Calculated properties

formula; symmetry; case; theory; remark; result
interstitial O in amorphous InGaZnO4 of low density (5.53 g/cm³); -; at a site where it rests at charge 0 as a peroxide ion, with O bonded to Ga at 1.99 Å, Zn at 2.10 Å, Zn at 2.43 Å, and O bonded to Zn at 1.98 Å, Zn at 2.01 Å, Fermi level at the conduction band minimum, against ½O2; HSE06 (relaxed in HSE06); "a learned potential made the glass; not checked against measurements, and a related check on crystals missed; one site in one model"; "formation energy of the defect in the 0 charge state 0.30 eV; formation energy of the defect in the -2 charge state -1.76 eV"
gaseous AlMe2(nBu)⁻; -; doublet, anion of: butyldimethylaluminium; ωB97X-D3(BJ); the ion is at best metastable; "q_Hirshfeld(Al) 0.08 e; Hirshfeld group charge of each methyl ligand -0.35 e; Hirshfeld charge on the butyl ligand -0.38 e; spin population (Hirshfeld) of the aluminum atom 0.74; sum of Hirshfeld atomic spin populations within each CH3 ligand 0.08; Hirshfeld spin population on the butyl ligand 0.10"
c-Si; -; defect pair of interstitial C and interstitial F, charge 0, spin 1/2, about Cs symmetry, nucleus: F with 1 Si at 1.66 Å, part of the defect, 2.7 Å from the atom with the most spin; DD-PBE0 on HSE06 geometries; "sensitive to the k-mesh; rough, as it's sensitive to the k-mesh"; "a_iso(¹⁹F) -5.73 MHz; anisotropic ¹⁹F hyperfine constant b (A∥ = a + 2b) 1.20 MHz"
the aqueous cleavage of the Si-Br bond of SiH2(SiH3)-Br (a cluster model of silicon after a halogen's etch) by HF2⁻; -; 3 further explicit waters, etchant at 1 mol/L, associative path; B3LYP-D4/C-PCM; "this method missed its lab check; rough, as its top isn't a saddle"; G(top) − G(bottom) at 25 °C for the two points that set the ωB97M-V barrier 37.5 kJ mol⁻¹
W(110) (clean surface); -; "MoO2Cl2 adsorbed on a full inhibitor layer of acetic acid (bound by AcOH → C2H3O2* + ½ H2; 7.4 per nm²), less one molecule per cell,, 1.48 nm² cell"; transition-state theory on optB88-vdW//r2SCAN+rVV10; "not checked against measurements; the inhibitors move aside, over an unknown barrier; with estimated vibrations"; "Arrhenius desorption activation energy of the intact molecule at 400 °C 1.06 eV; lg(k_des/s⁻¹), molecular desorption, T = 250 °C 7.7; lg(k_des/s⁻¹), molecular desorption, T = 400 °C 10.1; lg(k_des/s⁻¹), molecular desorption, T = 550 °C 11.5"
the aqueous cleavage of the Y-O bond of YCl2(H2O)-OY(OH)2(H2O) (a cluster model of Y2O3) by H2O2 (keeping its O-O bond); -; 3 further explicit waters, etchant at 1 mol/L, a path on which the metal first binds the new group; ωB97M-V/SMD//B3LYP-D4; "this method missed its lab check; includes the metal's uptake of water; the metal may hold too few waters; forms with a further bridge, which can be much lower, were left out"; "electronic energy change on forming the reactant complex from the isolated reactants -164.0 kJ mol⁻¹; electronic energy of the first transition state (Y-O bond formation) relative to the separated reactants -134.8 kJ mol⁻¹; electronic energy ΔE of intermediate 1 (bond unbroken, new ligand other than H₂O on the metal centre) with respect to the free reactants -164.7 kJ mol⁻¹; electronic energy of the second transition state (hydrogen transfer) with respect to the isolated reactants -156.5 kJ mol⁻¹; electronic energy change from separated reactants to the second intermediate, in which the metal has gained a ligand other than water and the bond is still intact -185.9 kJ mol⁻¹; E(TS3) − E(separated reactants) for the step with 2 H transfers -140.9 kJ mol⁻¹"
non-crystalline Al2O3 with 7.2 surface OH groups per square nanometer; -; "HfCl4 adsorbed on a full inhibitor layer of butylphosphonic acid (bound by BuPO3H2 + OH* → PC4H10O3* + H2O; 5.4 per nm²), less one molecule per cell,, 1.11 nm² cell"; transition-state theory on ωB97M-V//r2SCAN+rVV10; "not checked against measurements; it binds more strongly between the inhibitors; one patch of a glass that a learned potential made; rates may be too high at low temperature; the reference layer relaxed to a lower form; the slab has a lower form; with estimated vibrations"; "Arrhenius desorption activation energy of the intact molecule at 250 °C 0.97 eV; lg(k_des/s⁻¹), molecular desorption, T = 150 °C 5.9; lg(k_des/s⁻¹), molecular desorption, T = 250 °C 8.2; lg(k_des/s⁻¹), molecular desorption, T = 350 °C 9.7"
CuS2; #58; -; LAK; not checked against measurements; "ballistic-limit conductance per cross-sectional area, current crossing the (001) plane 0.579 ×10¹⁵ S/m²; ballistic-limit conductance per cross-sectional area, current crossing the (100) plane 0.712 ×10¹⁵ S/m²; ballistic-limit conductance per cross-sectional area, current crossing the (010) plane 0.493 ×10¹⁵ S/m²; ballistic-limit conductance per cross-sectional area, current crossing the (110) plane 0.663 ×10¹⁵ S/m²; ballistic-limit conductance per cross-sectional area, current crossing the (101) plane 0.610 ×10¹⁵ S/m²; ballistic-limit conductance per cross-sectional area, current crossing the (011) plane 0.578 ×10¹⁵ S/m²"
dissociative attachment process e + ZrF3(OH) → F⁻ + ZrF2(OH) in the gas phase; -; -; r2SCAN-D4//ωB97X-D3(BJ); not checked against measurements; thermochemical threshold at 0 K 3.41 eV
Cu; Fm-3m; cleavage on the (211) plane, cut between atomic planes 0.73 Å apart; r2SCAN+rVV10 on r2SCAN geometries; not checked against measurements; "relaxed cleavage energy (sum over both faces, 1×1 cell) 4.19 J/m2; rigid decohesion energy (sum over both surfaces, no relaxation) 4.30 J/m2; maximum traction under rigid separation (estimated at the r2SCAN peak-traction opening) 24.2 GPa"
amorphous In-Ga-Zn oxide (In:Ga:Zn = 4:1:1); -; "O atom (bonded to 1 In, 1 Ga and 1 Zn; to 2 In, 1 Ga and 1 Zn without the defect; 2.62 Å from the defect) at interstitial H (charge -1; as H on metal; nearest metals Zn at 1.8 Å, In at 1.8 Å, In at 2.8 Å, Ga at 2.9 Å and In at 3.0 Å)"; DFT (r2SCAN); "such values missed their lab check; a learned potential made the glass; usually not the lowest form at this charge"; "C_Q (e²qQ/h) of ¹⁷O -3.30 MHz; ηQ 0.74"
gaseous SnMe3(GeH3); -; name: (germyl)trimethyltin; ωB97M-V//ωB97X-D3(BJ); "not checked against measurements; the ion is at best metastable"; "adiabatic electron affinity -0.13 eV; VDE (anion) 1.16 eV"
a-InGaO (In:Ga = 3:1); -; "In atom (bonded to 5 O and 1 H; to 6 O without the defect; 2.03 Å from the defect) at an O vacancy holding two H (charge 0; as two H on metals; the missing O was bonded to 3 In; nearest metals In at 1.9 Å, In at 2.1 Å, In at 2.1 Å, In at 3.7 Å and In at 3.7 Å)"; DFT (r2SCAN); "not checked against measurements; a learned potential made the glass; with the core hole its sign may differ"; "In 1s BE shift (initial state only) vs. mean In BE of the defect-free film 0.01 eV; ΔEB(In 1s, initial state) with respect to the same site in the defect-free cell 0.50 eV"
gaseous Ga(Me-amd); -; name: (N,N'-dimethylacetamidinato)gallium; ωB97M-V without VV10//ωB97X-D3(BJ); -; μ 2.83 D
gaseous RuH2F2⁻; -; anion of: difluorodihydridoruthenium; ωB97M-V//ωB97X-D3(BJ); -; spin multiplicity of the ground state 2
reaction IrF3(a) → IrF2(a) + F(a) on IrSi(011), Si termination, b < a < c axis convention; -; -; rev-vdW-DF2; this method puts whole depositions too far uphill; reaction energy with each species adsorbed separately -0.98 eV
Cl adsorbed on clean Ru(0001), coverage 15.9 nm⁻²; -; 0.76 nm² cell; r2SCAN+rVV10; a rebuilt layer, which a real surface needn't reach; "initial-state mean Bader charge of the surface ruthenium atoms that go on to bond 2 added Cl -0.06 e; post-modification mean Bader charge of surface Ru bound to 2 added Cl 0.29 e; avg. Ru-Ru back bond length, surface before modification, intact bonds, surface Ru with 2 added Cl 2.654 angstrom; mean d(Ru–Ru) of intact back bonds, post-modification, surface Ru with 2 added Cl 2.650 angstrom"
polar orthorhombic ZrO2 (space group Pca2_1) with 6.25% of the cations replaced by La and 6.25% by Nb; -; (001) film at -2% biaxial strain, one quasi-random Zr28La2Nb2O64 cell; r2SCAN+rVV10; -; "volume per cation site 33.62 Å3; ⟨δ_polar⟩ of the anions from fluorite sites 0.295 angstrom; mean of the two in-plane normal stresses (positive in tension) -9.0 GPa"
gas-phase dissociation SnEtCl → SnEt + Cl; -; -; CCSD(T)//ωB97X-D3(BJ); not checked against measurements; bond dissociation energy (BDE) at 0 K 3.96 eV
SiO2(101) (α-cristobalite, 4.9 Si-H/nm²); -; reaction Si-H* + aniline → Si-NHPh* + H2, 1.63 nm² cell, gas at 10 Pa; transition-state theory on optB88-vdW//r2SCAN+rVV10; r2SCAN+rVV10 missed its lab check on sticking probabilities; "Arrhenius Ea of the reaction from the adsorbed state at 250 °C 1.82 eV; log k (base 10, k in s⁻¹) for the surface reaction from the adsorbed state at 250 °C -5.6; log10 of the rate constant of the reverse reaction in s⁻¹ at 250 °C -12.6; log10 of the fraction of impinging molecules that react at 250 °C -17.6"
AlF adsorbed on Mo(111); -; 1.2 nm² cell; rev-vdW-DF2; not checked against measurements; average adsorption energy per adsorbate at a coverage of 13.3 nm⁻² (negative if bound) -2.86 eV
reaction Ru(chd)(CO)* → Ru(CO)* + chd* on Ru/Si-terminated CsCl-type RuSi(110); -; chd: 1,3-cyclohexadiene; harmonic transition-state theory on optB88-vdW//rev-vdW-DF2; "the same calculation in rev-vdW-DF2 missed its lab check on barriers; the path may rise further; only an estimate, as no saddle converged"; "log10 of the rate constant of the forward reaction in s⁻¹ at 200 °C -3.2; log10 of the rate constant of the forward reaction in s⁻¹ at 300 °C -0.4; log10 of the rate constant of the forward reaction in s⁻¹ at 400 °C 1.5; 300 °C reverse rate constant per site at unit coverages, log10(k/s⁻¹) 7.9"
amorphous TiSi2O6; -; one H2 molecule, at one cell's bottleneck, in a ring of 1 Ti, 7 Si and 8 O atoms, centred 1.78 Å from the nearest atom of the undisturbed glass, closest contact H to O 2.24 Å; r2SCAN+rVV10; a learned potential made the glass; "diffusion jump length λ 6.1 angstrom; net displacement of the most displaced host atom in the barrier-crossing event 0.6 angstrom; diffusion barrier of that individual hop from its less stable site, with coarser settings 0.40 eV; single-hop migration barrier from the deeper site (coarser settings) 0.48 eV"
fcc Ir(111) / ~10 Å melt-quenched Ti2ON / fcc Ir(111) junction; -; the lowest in energy of 3 small samples, listed from the bottom up, close-packed rows parallel, the two leads aligned; RPBE; "the same calculation in r2SCAN missed its lab check; a learned potential made the glass"; "lowest unrelaxed work of separation among the cuts 2.92 J/m2; W_sep (relaxed) at the weakest rigid cut 1.20 J/m2; rigid W_sep between the lower Ir and the Ti2ON 4.62 J/m2; W_sep (rigid), Ti2ON to upper Ir 4.61 J/m2"
gas-phase reaction S(OiPr)2 → S(OH)(OiPr) + propene; -; -; PBE0-D3(BJ); not checked against measurements; "one-step enthalpy of the transition state relative to the reactants at 298 K 210.2 kJ mol⁻¹; Δ‡S (one step, 298 K, 1 bar) 20 J/(mol K)"
diamond-cubic Ge; Fd-3m; vacancy of Ge, net spin 2 μB at charge -2 and 1 μB at charge -3; HISS + one-dimensional multiphonon theory with HSE06 coupling; "the spin is unsure; from an extrapolated curve; other routes probably dominate; such values missed their lab check badly, and real capture can be far faster"; direct multiphonon electron capture cross-section at 300 K, charge state -2 3.3e-17 cm²
beta-Ga2O3; -; C substituting for O, threefold (two tetrahedral Ga neighbors) O site, charge +4, C relaxed off the site, like an interstitial beside a vacancy, no free-carrier scattering, 1e20 defects/cm³; HSE06 (partly with r2SCAN force constants) + T-matrix and Boltzmann transport; "the same calculation in r2SCAN missed its lab check on dopants that give free carriers; the longest shear waves are probably too slow; rough, as an atom is too loosely held to be harmonic"; mean phonon-defect scattering rate τ⁻¹ at 1 THz from the mass perturbation VM alone 0.00023 ns⁻¹
In-Ga-Zn oxide (amorphous, 2:1:1 metal atomic ratio); -; "O atom (bonded to 2 In and 2 Ga; 2.95 Å from the defect) at an O vacancy (charge 0; the missing O was bonded to 2 Ga and 1 Zn; nearest metals Ga at 1.4 Å, Ga at 1.5 Å, Zn at 2.1 Å, Ga at 2.8 Å and Ga at 3.7 Å)"; DFT (r2SCAN); "such values missed their lab check; a learned potential made the glass"; "C_Q (e²qQ/h) of ¹⁷O 1.41 MHz; ηQ 0.38"
surface decomposition of COOH* to CO2* + H* on the Al termination of Al3Ta(110); -; -; harmonic transition-state theory on r2SCAN+rVV10//rev-vdW-DF2; "the same calculation in rev-vdW-DF2 missed its lab check on barriers; further bonds break past the saddle"; "log10 of the rate constant of the forward reaction in s⁻¹ at 200 °C 4.4; log10 of the rate constant of the forward reaction in s⁻¹ at 300 °C 5.8; log10 of the rate constant of the forward reaction in s⁻¹ at 400 °C 6.8; 300 °C reverse rate constant per site at unit coverages, log10(k/s⁻¹) 4.3"
Y-substituted rutile TiO2 (8-f.u. supercell, 2 Y_Ti, 1 oxygen vacancy); -; lowest arrangement found, (101) film clamped to the lattice of SnO2, space group P1, the ideal rutile cell's axes, single domain at 0 K and fixed strain; DFT (PBEsol); "the same calculation in r2SCAN+rVV10 missed its lab check; undoped rutile TiO2 comes out much too soft"; "average static dielectric constant 36.4; zero-frequency dielectric constant for E ⊥ film plane 40.3; total (electronic + ionic) dielectric constant along a 32.2; total (electronic + ionic) dielectric constant along b 32.1; c-axis static dielectric constant 44.9"
In-Ga-Zn oxide (amorphous, 3:1:1 metal atomic ratio); -; "In atom (bonded to 5 O and 1 H; to 6 O without the defect; 2.03 Å from the defect) at an O vacancy holding two H (charge +2; as one H on metal and a hydroxyl; the missing O was bonded to 3 In and 1 Ga; nearest metals Ga at 1.7 Å, In at 2.3 Å, In at 2.6 Å, In at 2.9 Å and In at 3.3 Å)"; LAK on r2SCAN geometries; "such values missed their lab check, which had only other elements; a learned potential made the glass"; ¹¹⁵In quadrupolar coupling constant C_Q 198 MHz
dissociative ionization of gas-phase C2H3 by electron impact to give CH2C⁺ + H + 2e⁻; -; parent molecule: vinyl radical; PBE0-D3(BJ)//ωB97X-D3(BJ); not checked against measurements; thermochemical threshold at 0 K 14.71 eV